With DD-RSH-CAM, we obtain for yttrium replacing titanium (YTi) in anatase (titanium dioxide) (remark: this charge state isn't settled) a closest yttrium–oxygen distance, charge state +3 of 2.04 Å, a magnitude of the Y displacement from its lattice site for defect charge +3 of 0.57 Å, a closest yttrium–oxygen distance, charge state +2 of 2.08 Å, a magnitude of the Y displacement from its lattice site for defect charge +2 of 0.10 Å, a closest yttrium–oxygen distance, charge state +1 of 2.11 Å and a magnitude of the Y displacement from its lattice site for defect charge +1 of 0.09 Å.

Calculations on yttrium replacing tungsten (YW) in tungsten trioxide (WO3) (P21/c) with DFT-HSE06 (remark: this charge state isn't settled) yield a closest yttrium–oxygen distance, charge state -1 of 2.11 Å, a magnitude of the Y displacement from its lattice site for defect charge -1 of 0.17 Å, a closest yttrium–oxygen distance, charge state -3 of 2.12 Å and a magnitude of the Y displacement from its lattice site for defect charge -3 of 0.08 Å.

Calculations on yttrium replacing zirconium (YZr) in lead zirconate (PbZrO3) (Pbam) with DD-RSH-CAM (remark: this charge state isn't settled) yield a closest yttrium–oxygen distance, charge state +1 of 2.18 Å, a magnitude of the Y displacement from its lattice site for defect charge +1 of 0.05 Å, a closest yttrium–oxygen distance, charge state -1 of 2.14 Å and a magnitude of the Y displacement from its lattice site for defect charge -1 of 0.03 Å.

With DFT-r2SCAN, we obtain for yttrium replacing gallium (YGa) in monoclinic gallium oxide (4i Wyckoff site, 6 O neighbours, mean distance 2.00 Å) a closest yttrium–oxygen distance, charge state 0 of 2.15 Å and a magnitude of the Y displacement from its lattice site for defect charge 0 of 0.18 Å.

Calculations on yttrium replacing zirconium (YZr) in monoclinic zirconia (P21/c) with DD-RSH-CAM (remark: this charge state isn't settled) yield a closest yttrium–oxygen distance, charge state +1 of 2.18 Å, a magnitude of the Y displacement from its lattice site for defect charge +1 of 0.21 Å, a closest yttrium–oxygen distance, charge state -1 of 2.18 Å and a magnitude of the Y displacement from its lattice site for defect charge -1 of 0.04 Å.

Calculations on yttrium replacing zirconium (YZr) in ordered Hf0.5Zr0.5O2 (P-1) (ordered phase of the alloy) with DD-RSH-CAM yield a closest yttrium–oxygen distance, charge state +1 of 2.17 Å, a magnitude of the Y displacement from its lattice site for defect charge +1 of 0.20 Å, a closest yttrium–oxygen distance, charge state -1 of 2.17 Å and a magnitude of the Y displacement from its lattice site for defect charge -1 of 0.04 Å.

With DFT-r2SCAN, we obtain for yttrium replacing niobium (YNb) in rhombohedral lithium niobate (R3c) a closest yttrium–oxygen distance, charge state -2 of 2.14 Å and a magnitude of the Y displacement from its lattice site for defect charge -2 of 0.01 Å.

With DFT-HSE06, we obtain for yttrium replacing zinc (YZn) in zinc oxide (ZnO) a closest yttrium–oxygen distance, charge state +1 of 2.11 Å and a magnitude of the Y displacement from its lattice site for defect charge +1 of 0.06 Å.

With DFT-HSE06, we obtain for Y on Zn's site in ZnInGaO4 (R3m) a closest yttrium–oxygen distance, charge state +1 of 2.12 Å and a magnitude of the Y displacement from its lattice site for defect charge +1 of 0.02 Å.